Calculated properties

With HISS, we obtain for an O vacancy with added H near the interface of SiO2 on Si(001) (model 2) (0.8 Å deep in Si, measured from interface 1) (remark: one site in one model; not checked against measurements) a hydrogen binding energy referenced to the free atom for a Fermi level at the silicon valence band edge (positive when bound) of 2.34 eV.
With HISS, we obtain for an O vacancy with added H near the interface of amorphous Al2O3 on amorphous In3GaZn2O8 (0.6 Å into the amorphous In3GaZn2O8 from interface 2) (remark: one site in one model; a lower structure may be missing; not checked against measurements) a dissociation energy for release of a free H atom, E$_{F}$ = E$_{CBM}$ of a-In$_{3}$GaZn$_{2}$O$_{8}$ of 3.11 eV.
Calculations on O-deficient site (V_O) with added H close to the a-Al$_{2}$O$_{3}$/a-InGaZnO$_{4}$ interface (1.2 Å into the a-Al$_{2}$O$_{3}$ from interface 1) with HISS (remark: one site in one model; includes a wider rearrangement of the stack; the passivant doesn't stay bonded at the defect; not checked against measurements) yield an energy released on binding a free H atom, with the defect in charge state +1 both before and after of 3.80 eV.
With HISS, we obtain for Al_Ga + H near the interface of amorphous SiO$_{2}$ on amorphous InGaZnO$_{4}$ (0.3 Å into the a-InGaZnO$_{4}$ from interface 1) (remark: one site in one model; not checked against measurements) a H binding energy with E$_{F}$ at the valence band edge of a-InGaZnO$_{4}$ (free-atom reference, positive = bound) of 6.30 eV, a binding energy E$_{b}$ referenced to an isolated H atom, positive for a bound state, for the Fermi level at the middle of the amorphous InGaZnO$_{4}$ band gap of 4.53 eV and a dissociation energy for release of a free H atom, E$_{F}$ = E$_{CBM}$ of a-InGaZnO$_{4}$ of 2.75 eV.
With DFT-HSE06, we obtain for an N dangling bond (backed by two Si) with added H near the interface of SiO2 on Si3N4 (6.0 Å into the a-Si$_{3}$N$_{4}$ from interface 2) (remark: one site in one model; a lower structure may be missing; not checked against measurements) an energy released on binding a free H atom, with the defect in charge state 0 both before and after of 4.94 eV, a H binding energy with E$_{F}$ at the valence band edge of a-Si$_{3}$N$_{4}$ (free-atom reference, positive = bound) of 4.77 eV, a binding energy E$_{b}$ referenced to an isolated H atom, positive for a bound state, for the Fermi level at the middle of the amorphous Si$_{3}$N$_{4}$ band gap of 4.08 eV and a dissociation energy for release of a free H atom, E$_{F}$ = E$_{CBM}$ of a-Si$_{3}$N$_{4}$ of 1.86 eV.
With r2SCAN+rVV10, we obtain for Cl on S's site with added H near the interface of amorphous HfO2 on monolayer MoS2 (within 1L MoS$_{2}$, 1.3 Å away from interface no. 1) (remark: one site in one model; includes a wider rearrangement of the stack; a broken-symmetry spin state; its depth differs with its charge; not checked against measurements) an energy released on binding a free H atom, with the defect in charge state -2 both before and after of 1.56 eV and a binding energy (positive if bound) relative to a free H atom (Fermi level at the CBM of monolayer MoS2) of 2.16 eV.
With DFT-HSE06, we obtain for a carbon dangling bond (three silicon neighbors) with added hydrogen near the interface between SiO$_{2}$ and the polar faces of 4H-SiC (model 3) (4H-SiC(000$\bar{1}$) C-face/SiO$_{2}$, interface no. 2, 0.9 Å on the semiconductor side) (remark: one site in one model; a lower structure may be missing; this method missed its lab check) an energy released on binding a free H atom, with the defect in charge state 0 both before and after of 4.37 eV, a binding energy of H relative to the gas-phase atom (Fermi energy at the valence-band maximum of 4H-SiC, positive if favourable) of 4.37 eV, a H binding energy E$_{b}$ (free-atom reference, positive if bound, E$_{F}$ at 4H-SiC midgap) of 4.37 eV and a H binding energy E$_{b}$ (free-atom reference, positive if bound, E$_{F}$ at the 4H-SiC CBM) of 3.03 eV.
Calculations on a Ga vacancy with added H near the interface of amorphous HfO2 on amorphous InGa3Zn2O8 (3.0 Å into the amorphous InGa3Zn2O8 from interface 1) with DFT-HSE06 (remark: one site in one model; the defect moves or rebonds away from this site; includes a wider rearrangement of the stack; the passivant doesn't stay bonded at the defect; an unsure charge correction; not checked against measurements) yield a H binding energy with E$_{F}$ at the valence band edge of a-InGa$_{3}$Zn$_{2}$O$_{8}$ (free-atom reference, positive = bound) of 6.66 eV.
With HISS, we obtain for a Si dangling bond (backed by two Si and one O) with added H near the interface of Al2O3 on Si(001) (0.6 Å into the Si from interface 2, the lower (001) face of Si against Al2O3) (remark: one site in one model; a lower structure may be missing; the same calculation in HSE06 missed its lab check) an energy released on binding a free H atom, with the defect in charge state 0 both before and after of 3.57 eV, a hydrogen binding energy referenced to the free atom for a Fermi level at the silicon valence band edge (positive when bound) of 3.17 eV, a H binding energy with respect to the isolated atom, Fermi energy at the centre of the Si band gap (positive if binding is favourable) of 3.57 eV and an energy required to remove H as a free atom with E$_{F}$ at the bottom of the Si conduction band of 2.94 eV.
Calculations on an As dangling bond (backed by one Al, one Ga and one In) with added H near the interface of Al2O3 on As-terminated In0.5Ga0.5As(001) (bottom As-terminated (001) In$_{0.5}$Ga$_{0.5}$As/Al$_{2}$O$_{3}$ interface #2, site 0.8 Å into In$_{0.5}$Ga$_{0.5}$As) with DFT-HSE06 (remark: one site in one model; a lower structure may be missing; not checked against measurements) yield an energy released on binding a free H atom with the Fermi level at the bottom of the In$_{0.5}$Ga$_{0.5}$As conduction band of 2.42 eV.
With HISS, we obtain for an extra H atom at the dangling bond of a Si atom bound to three C atoms in the vicinity of the Al$_{2}$O$_{3}$/4H-SiC(0001) interface (4H-SiC(0001) Si-face/Al$_{2}$O$_{3}$, interface no. 1, 0.9 Å on the semiconductor side) (remark: one site in one model; a lower structure may be missing; the same calculation in HSE06 missed its lab check) an energy released on binding a free H atom, with the defect in charge state 0 both before and after of 3.96 eV, a binding energy of H relative to the gas-phase atom (Fermi energy at the valence-band maximum of 4H-SiC, positive if favourable) of 2.00 eV, a H binding energy E$_{b}$ (free-atom reference, positive if bound, E$_{F}$ at 4H-SiC midgap) of 3.83 eV and a H binding energy E$_{b}$ (free-atom reference, positive if bound, E$_{F}$ at the 4H-SiC CBM) of 3.33 eV.
With DFT-r2SCAN, we obtain for O-deficient site (V_O) with added H close to the a-HfO$_{2}$/a-InGaZn$_{4}$O$_{7}$ interface (1.8 Å into the a-HfO$_{2}$ from interface 1) (remark: one site in one model; the defect moves or rebonds away from this site; a lower structure may be missing; the passivant doesn't stay bonded at the defect; not checked against measurements) a H binding energy with E$_{F}$ at the valence band edge of a-InGaZn$_{4}$O$_{7}$ (free-atom reference, positive = bound) of 4.48 eV, a binding energy E$_{b}$ referenced to an isolated H atom, positive for a bound state, for the Fermi level at the middle of the amorphous InGaZn$_{4}$O$_{7}$ band gap of 3.82 eV and a dissociation energy for release of a free H atom, E$_{F}$ = E$_{CBM}$ of a-InGaZn$_{4}$O$_{7}$ of 3.16 eV.